compound, case, functional, remark, mean H-Ga ICOHP for added H bonded to 1 Ga [eV], "mean ICOBI per H–Ga bond, added H with 1 Ga neighbors"
rearranged bare (010)-oriented beta-Ga₂O₃ surface after adsorbing 10.2 × 10¹⁴ H atoms/cm², surface area of 1.37 nm² per cell, r²SCAN+rVV10, "a rebuilt layer, which a real surface needn't reach; from a provisional projection", -6.22, 0.85